Simulation summary

KTlMnBr4 in P21/m
functional: r²SCAN+U+rVV10
theoretical least direct gap: 4.12 eV
theoretical band gap with spin-orbit coupling: 3.78 eV

KLiMnI4 in I-4
functional: r²SCAN+U+rVV10
nearest neighbours (Li–I): 2.73 Å
nearest neighbours (Mn–I): 2.76 Å
nearest neighbours (K–I): 3.47 Å

Sc3Pt2In3 in P-62m
functional: DFT (r2SCAN)
remark: metallic, and in good metals electrons carry most of the heat
electronic thermal conductivity by Wiedemann Franz at 300 K: 25 W/(m K)
bulk over shear modulus: 2.18
longitudinal sound speed: 4.30 km/s
transverse sound speed: 2.29 km/s
mean sound speed: 2.56 km/s
Debye temperature: 280 K
minimum lattice thermal conductivity: 0.67 W/(m K)

Ba$_7$Al$_4$Ge$_9$ in Fmm2
functional: DFT (r2SCAN)
electrons per atom (filled shells, Ba 5p): 6.0
band centre from the Fermi level (filled shells, Ba 5p): -13.93 eV
electrons per atom (filled shells, Al 3p): 2.3
band centre from the Fermi level (filled shells, Al 3p): -3.72 eV
electrons per atom (filled shells, Ge 4s): 1.5
band centre from the Fermi level (filled shells, Ge 4s): -8.34 eV

Tl$_2$CoF$_4$ in C2/m
functional: r²SCAN+U
remark: elastically unstable
elastic constant (C11): 81.4 GPa
elastic constant (C12): 37.9 GPa
elastic constant (C13): 28.5 GPa
elastic constant (C22): 82.7 GPa
elastic constant (C23): 28.6 GPa
elastic constant (C33): 57.2 GPa

Ti$_3$Tc$_2$Ag in P4/mmm
functional: DFT (r2SCAN)
interband ε2 (3 eV): 25
interband ε2 (5 eV): 9.7

Cd$_5$Mn$_3$Cl$_{16}$ in Cm
functional: r²SCAN+U+rVV10
net moment: 0.2 μB per atom

Cu2SnS3 in Fdd2
functional: DFT (r2SCAN)
nearest neighbours (Cu–S): 2.29 Å
nearest neighbours (Sn–S): 2.41 Å